Formula & Space group & System & Method & Remark & Result \\
\hline
CaAuIn & Pnma & (100) surface, 7.3 Å slab & WC & - & density of states within about 0.2 eV of the Fermi level 0.631 states/eV per atom \\
Sc4Au3Ge & R-3m & (10-10) surface, 5.5 Å film & HSE & doubtful: it includes the strain energy of another functional's geometry & surface energy 1.24 J/m² \\
Fe$_3$Co$_3$Ni & R3m & - & SevenNet-l3i5 (machine-learned potential) & - & energy of formation 0.04 eV per atom \\
CuNiO$_2$ & C2/m & - & r²SCAN & - & volume 10.3 Å³ per atom \\
molybdenum ditelluride & P$\bar{6}$m2 & free-standing 2D crystal, layer number N = 1 & rVV10 & - & cleavage energy 0.41 J/m² \\
Cd$_2$HgTe$_3$ & - & slab cut parallel to the (100) plane, t$_{film}$ ≈ 14 Å, surface ∥ parent {11-20}_hex & HSE & - & electron affinity 3.81 eV \\
NiAu & P4/nmm & (100) surface, 11.3 Å slab & r²SCAN & - & mean distance to the nearest neighbour 2.496 Å; distance between the film's outermost nuclei 9.999 Å; shortest distance between two atoms 2.340 Å \\
RuRh$_3$ & - & slab cut parallel to the (100) plane, thickness ~8 Å, Os replacing the outermost Ru atoms & r²SCAN & - & work function 5.24 eV \\
AuGaSe$_2$ & P4$_2$/m & (101) surface, 8.8 Å slab & LDA & - & calculated smallest direct gap 1.968 eV \\
Zr$_4$Au$_4$Al$_3$Ga & P$\bar{4}$3m & - & LDA & - & hole mass (harmonic mean over directions) 0.263 m_e \\
Ta2WMo2S10 & - & neutral W-on-Ta antisite (site 1 of 2) in a sheet, 30-atom cell & GGA-PBEsol & - & work function 5.85 eV \\
cadmium iodide & - & free-standing 2D crystal & optPBE-vdW & - & electron affinity 4.10 eV \\